DFT results

According to HSE06, alpha-AgSbS2 [C2/c] has an ε_inf of 7.54, a refractive index (RI) of 2.75, a double refraction of 0.282, an optical reflectivity at photon energies below Eg of 0.217 and an electronic polarizability αe of 15.9 Å³ per formula unit. In the lab, it shows a size of the birefringence of 0.45 (miargyrite, at 589 nm).